Simulation summary

[HSE06-D3//r2SCAN+rVV10] InMe3 adsorbed on bare bixbyite Y2O3(111), 0.52 intact molecules per nm² (remark: not checked against measurements): adsorbate binding energy Eb (more negative = stronger binding) = -2.24 eV
[rev-vdW-DF2] Ni(Me-amd)2 adsorbed on Al/Ni-terminated NiAl(110) precovered with 4.9 CN per nm², 1.64 nm² cell, Me-amd: N,N'-dimethylacetamidinate (remark: this method missed its lab check on clean surfaces): adsorption energy ΔE_ads (exothermic negative) = -3.14 eV
[RPBE-D3//r2SCAN+rVV10] TiBr4 adsorbed on Si(100)-(2×1), with one Cl on each dimer atom, coverage 0.85 per nm², intact (remark: not checked against measurements): adsorbate binding energy Eb (more negative = stronger binding) = -0.34 eV
[rev-vdW-DF2] atomic F adsorbed on Al/Rh-terminated RhAl(110) (remark: this method missed its lab check): adsorption energy ΔE_ads (exothermic negative) = -4.72 eV, formation energy relative to HF(g) and H2(g) = -0.83 eV
[ωB97M-V//r2SCAN+rVV10] HNEtMe adsorbed on a free monolayer of MoS2, coverage 0.72 per nm², intact (remark: not checked against measurements): adsorbate binding energy Eb (more negative = stronger binding) = -0.46 eV
[HSE06-D3//r2SCAN+rVV10] AlCl3 adsorbed on bare α-Al2O3(0001), coverage 0.73 per nm², intact (remark: not checked against measurements; counts from the monomer, though the vapour can be largely dimers): adsorbate binding energy Eb (more negative = stronger binding) = -5.88 eV
[r2SCAN+rVV10] adsorbed HNO3 on alpha-cristobalite SiO2(101), 4.9 single SiOH/nm², 0.61 intact molecules per nm² (remark: this method missed its lab check): adsorbate binding energy Eb (more negative = stronger binding) = -0.75 eV
[RPBE//rev-vdW-DF2] SiCl2F2 adsorbed on Co/Si-terminated CoSi(100) (remark: the same calculation in rev-vdW-DF2 missed its lab check; an adsorbed state has a lower form, perhaps behind a barrier): adsorption energy ΔE_ads (exothermic negative) = 0.24 eV, energy of formation from HF(g), SiH4(g), HCl(g) and H2(g) = -3.44 eV
[r2SCAN+rVV10] NH3 on clean tetragonal SrTiO3(001) with an outermost SrO layer, 0.83 intact molecules per nm² (remark: the real surface's reconstruction is left out): adsorbate binding energy Eb (more negative = stronger binding) = -0.74 eV
[RPBE-D3//r2SCAN+rVV10] N2H4 on β-Si3N4(0001) (6.0 F/nm², 6.0 NH/nm²), 0.67 intact molecules per nm² (remark: not checked against measurements): adsorbate binding energy Eb (more negative = stronger binding) = -0.44 eV
[optB88-vdW//rev-vdW-DF2] O2 adsorbed on Ni/Si-terminated NiSi(111) (remark: the same calculation in rev-vdW-DF2 missed its lab check): adsorption energy ΔE_ads (exothermic negative) = -3.25 eV, formation energy relative to H2O(g) and H2(g) = 1.52 eV
[HSE06-D3//r2SCAN+rVV10] HNEt2 adsorbed on hydroxylated anatase TiO2(001), with 4.7 terminal OH per nm², 0.78 intact molecules per nm² (remark: not checked against measurements; the real surface's reconstruction is left out; at best metastable, as a reacted form is lower in r2SCAN+rVV10): adsorbate binding energy Eb (more negative = stronger binding) = -1.19 eV
[r2SCAN+rVV10//rev-vdW-DF2] CH2CO* on Mo(110) (remark: the same calculation in rev-vdW-DF2 missed its lab check): adsorption energy ΔE_ads (exothermic negative) = -3.07 eV, formation energy relative to CH4(g), H2O(g) and H2(g) = 1.22 eV
[optB88-vdW//rev-vdW-DF2] N2 on Si-terminated tetragonal MoSi2(112) with 9.7 preadsorbed N atoms per nm², periodic surface cell of 1.24 square nanometres (remark: the same calculation in rev-vdW-DF2 missed its lab check on clean surfaces; the surface itself rearranges; the layer has a lower arrangement that the search missed; may include a further rebuilding of the surface): adsorption energy ΔE_ads (exothermic negative) = -0.25 eV, adsorption energy relative to that on the clean surface (positive = destabilized) = -0.09 eV
[RPBE//rev-vdW-DF2] AlHBr2 adsorbate on Al-terminated γ-TiAl (110) (remark: the same calculation in rev-vdW-DF2 missed its lab check): adsorption energy ΔE_ads (exothermic negative) = -1.44 eV, formation energy, ΔE_form, using solid Al, HBr gas and H2 gas as references = -3.07 eV
[rev-vdW-DF2] Ru(acac)3 adsorbed on Ru/Si-terminated CsCl-type RuSi(110), acac: acetylacetonate (remark: this method missed its lab check): adsorption energy ΔE_ads (exothermic negative) = -1.25 eV, formation energy (reference phases: Ru(s), CH4(g), H2O(g), H2(g)) = 15.82 eV
[vdW-DF2] HfBr4 on NH-terminated TiN(111), with 1 ML NH in the next-layer N sites, 1.08 intact molecules per nm² (remark: not checked against measurements; an idealized termination): adsorbate binding energy Eb (more negative = stronger binding) = -0.55 eV
[r2SCAN+rVV10//rev-vdW-DF2] surface-bound TiI3 on aluminum-terminated Al3Ti(110) (remark: the same calculation in rev-vdW-DF2 missed its lab check): adsorption energy ΔE_ads (exothermic negative) = -3.02 eV, formation energy, ΔE_form, using solid Ti, HI gas and H2 gas as references = -5.84 eV
[r2SCAN+rVV10] NH adsorbed on the hydroxylated monoclinic HfO2 (-111) surface (2.3 terminal OH/nm² and 2.3 bridging OH/nm²), 0.76 intact molecules per nm² (remark: not checked against measurements): adsorbate binding energy Eb (more negative = stronger binding) = -2.07 eV
[rev-vdW-DF2] CH3CH2CH3(ads) on Si-terminated TiSi2(111), C54 phase (remark: this method missed its lab check): adsorption energy ΔE_ads (exothermic negative) = -0.29 eV, formation energy relative to CH4(g) and H2(g) = 1.04 eV
[RPBE//rev-vdW-DF2] H2O adsorbed on Ru(10-15) (remark: the same calculation in rev-vdW-DF2 missed its lab check): adsorption energy ΔE_ads (exothermic negative) = -0.41 eV
[vdW-DF2] H2S/TaC(100), clean surface, 0.78 intact molecules per nm² (remark: the same calculation in r2SCAN+rVV10 missed its lab check): adsorbate binding energy Eb (more negative = stronger binding) = -0.53 eV
[RPBE-D3//r2SCAN+rVV10] H2O2 on (2×1) Si0.5Ge0.5(100) with the dimer dangling bonds saturated by hydrogen, one H per dimer atom, 0.82 intact molecules per nm² (remark: not checked against measurements; one random arrangement of the alloy; at best metastable, as a reacted form is lower in r2SCAN+rVV10): adsorbate binding energy Eb (more negative = stronger binding) = -0.22 eV
[r2SCAN+rVV10] AlCl3 on unpassivated, bare Au(111), 0.86 intact molecules per nm² (remark: this method missed its lab check; the real surface's reconstruction is left out; counts from the monomer, though the vapour can be largely dimers): adsorbate binding energy Eb (more negative = stronger binding) = -1.30 eV
[RPBE//rev-vdW-DF2] HCl adsorbed on Ir(111) with an Cl precoverage of 7.8 nm⁻², periodic surface cell of 1.03 square nanometres (remark: the same calculation in rev-vdW-DF2 missed its lab check on clean surfaces; the search may have missed a lower arrangement of the layer): adsorption energy ΔE_ads (exothermic negative) = 0.07 eV
[rev-vdW-DF2//r2SCAN+rVV10] HCl on hydroxylated wurtzite ZnO (10-10) with 3.0 on-top OH, 3.0 bridging OH and 3.0 co-adsorbed H2O molecules per nm², 0.75 intact molecules per nm² (remark: not checked against measurements; at best metastable, as a reacted form is lower in r2SCAN+rVV10): adsorbate binding energy Eb (more negative = stronger binding) = -0.45 eV
[RPBE//rev-vdW-DF2] CH2CO adsorbed on Rh(111) (remark: the same calculation in rev-vdW-DF2 missed its lab check): adsorption energy ΔE_ads (exothermic negative) = -0.81 eV, formation energy relative to CH4(g), H2O(g) and H2(g) = 3.14 eV
[r2SCAN+rVV10] NH3 adsorbed on bare Cu(100), coverage 0.99 per nm², intact (remark: this method missed its lab check): adsorbate binding energy Eb (more negative = stronger binding) = -0.89 eV
[r2SCAN+rVV10] hexafluoroacetylacetone (enol) adsorbed on bare rutile SnO2(110), 0.78 intact molecules per nm² (remark: not checked against measurements; depends on the slab's thickness; at best metastable, as a reacted form is lower in r2SCAN+rVV10): adsorbate binding energy Eb (more negative = stronger binding) = -2.49 eV
[rev-vdW-DF2] C2H6 on unpassivated, bare W(110), 0.88 intact molecules per nm² (remark: the same calculation in r2SCAN+rVV10 missed its lab check): adsorbate binding energy Eb (more negative = stronger binding) = -0.25 eV
[optB88-vdW//rev-vdW-DF2] H2 adsorbed on Si-terminated ZrSi2(021) (axes c < a < b) (remark: the same calculation in rev-vdW-DF2 missed its lab check): adsorption energy ΔE_ads (exothermic negative) = -0.11 eV
[RPBE//rev-vdW-DF2] CH4 on Al-terminated RuAl(100) with a preadsorbed CH3 density of 7.4 × 10¹⁴ cm⁻², periodic surface cell of 1.07 square nanometres (remark: the same calculation in rev-vdW-DF2 missed its lab check on clean surfaces): adsorption energy ΔE_ads (exothermic negative) = 0.04 eV, adsorption energy relative to that on the clean surface (positive = destabilized) = 0.00 eV